Calculations on a Ga atom (bonded to 4 O; 3.42 Å from the defect) at an O vacancy (charge 0; the missing O was bonded to 3 Ga; nearest metals Ga at 1.5 Å, Ga at 1.6 Å, Ga at 2.3 Å, Ga at 3.4 Å and Ga at 3.4 Å) in amorphous Ga-Zn oxide (Ga:Zn = 5:1) with r2SCAN (remark: such values missed their lab check; a learned potential made the glass) yield a quadrupole interaction constant C_Q of the ⁷¹Ga nucleus of 16.6 MHz and an asymmetry η_Q of the quadrupole coupling tensor of 0.59.